Calculations on molybdenum silicide (MoSi) (P2₁3) with r²SCAN yield a lowest zone-center optical phonon frequency (negative if imaginary) of 120.9 cm⁻¹.

With GGA-PBEsol, we obtain for VInO2 (R-3m) a lowest zone-center optical phonon frequency (negative if imaginary) of 52.13 cm⁻¹.

With PET-OMat-S+D3(BJ) (machine-learned potential), we obtain for Ga3PAs2 (I-4m2) a lowest zone-center optical phonon frequency (negative if imaginary) of 63.70 cm⁻¹, an average κL at room temperature of 27.80 W/(m K), a 300 K lattice thermal conductivity (LTC) transverse to the c axis of 30.60 W/(m K), a lattice thermal conductivity in the c direction at room temperature of 22.19 W/(m K) and an isotropic average of the lattice thermal conductivity tensor at room temperature in the absence of isotopic disorder of 28.30 W/(m K).

Calculations on intermetallic TiRh₄Al₃ (I4/mmm) with r²SCAN yield a lowest zone-center optical phonon frequency (negative if imaginary) of 137.3 cm⁻¹.

With SevenNet-0 (machine-learned potential), we obtain for Ti₂CAs (R3̄m) (remark: doubtful: it relaxed to a cell whose proportions differ from the given one's by over 8%) a lowest zone-center optical phonon frequency (negative if imaginary) of 149.8 cm⁻¹.

With GAM, we obtain for PbTe (lead(II) telluride) (P6₃/mmc) (uniaxially strained by +1.6% along [112̄0], zero transverse strain) a lowest zone-center optical phonon frequency (negative if imaginary) of -58.21 cm⁻¹.

With GGA-PBEsol, we obtain for HfGa2Al3 (P-4m2) a lowest zone-center optical phonon frequency (negative if imaginary) of 91.33 cm⁻¹.

With MACE-MPA-0 (machine-learned potential), we obtain for tantalum zirconium vanadium nitride (TaZrV₂N₄) (Pmm2) a lowest zone-center optical phonon frequency (negative if imaginary) of 116.6 cm⁻¹.

Calculations on Pb2CdSnSe4 (R3m) (+1.6% uniaxial strain along [0001]) with r²SCAN yield a lowest zone-center optical phonon frequency (negative if imaginary) of 22.01 cm⁻¹.

With PBEsol+D3(BJ), we obtain for potassium lanthanum barium fluoride (KLaBaF₆) (P3) (remark: doubtful) a lowest zone-center optical phonon frequency (negative if imaginary) of 40.28 cm⁻¹.

With GGA-PBEsol, we obtain for vanadium antimonide (V₃Sb) (Pm3̄n) (in the V₃Ge lattice) a lowest zone-center optical phonon frequency (negative if imaginary) of 133.6 cm⁻¹.

With r2SCAN+D3(BJ), we obtain for rhombohedral bismuth triselenide (R3̄m) (uniaxial strain ε = -1.2% along [112̄0]) a lowest zone-center optical phonon frequency (negative if imaginary) of 40.13 cm⁻¹.